Task: estimate the LC-ωPBE-D3(BJ)/SMD//B3LYP-D4 result for aqueous-phase scission of the Si-N linkage of the cluster Si(NH$_{2}$)$_{2}$F-N(SiH$_{3}$)$_{2}$ (model for Si3N4) by HO$_{2}$⁻, keeping the anion's O-O bond unbroken (microsolvated by 3 extra waters, 1 mol/L etchant, associative route) (remark: this method missed its lab check).
Answer: free energy of adduct intermediate IM3 with respect to the isolated reactants at 25 °C -34.5 kJ mol⁻¹, free energy of the H-transfer transition state TS4 relative to the isolated reactants at 25 °C -14.3 kJ mol⁻¹, G$_{rel}$ of the 4th intermediate (adduct, 25 °C, separated reactants as reference) -11.1 kJ mol⁻¹, ΔG$_{TS5}$ vs. separate reactants (Si-N breaking, H transfer, 25 °C) 44.6 kJ mol⁻¹ and Gibbs free energy of the product complex relative to the separated reactants at 25 °C -25.9 kJ mol⁻¹